Calculated properties

the reaction cyclo[CCHCH(O)CHCHCH]* → CHCHCHCCHCHO* on Ir(111) by RPBE//rev-vdW-DF2 (remark: not checked against measurements) -> Δ_rE for separately adsorbed species -0.56 eV
SiHCl3_ads → SiCl3_ads + H_ads on silicon-terminated Mo3Si(110) by r2SCAN+rVV10//rev-vdW-DF2 (remark: not checked against measurements) -> Δ_rE for separately adsorbed species -0.84 eV
reaction Ru(EtCp)(dmpd)* + H* → Ru(EtCp)* + Hdmpd* on Ru(10-11), Hdmpd: 2,4-dimethyl-1,3-pentadiene, dmpd: 2,4-dimethylpentadienyl by r2SCAN+rVV10//rev-vdW-DF2 (remark: this method puts whole depositions too far uphill) -> Δ_rE for separately adsorbed species -2.90 eV
a-ZrSiO4, reaction Zr-O + H2O → Zr-OH + H-O of one molecule with one Zr-O bond, at one representative 2.23 Å Zr–O bond, attacked Zr coordinated by 7 O, leaving O by 4 Zr at 97°, 109° and 140° to that bond by rev-vdW-DF2 on r2SCAN+rVV10 geometries (remark: the same calculation in r2SCAN+rVV10 missed its lab check on reaction energies; a learned potential made the glass; other bonds change too; the search is unsure in glasses with a metal; the attacked bond doesn't fully break) -> energy change on reaction, starting from the free gas and the gas-free glass (negative when favoured) 0.88 eV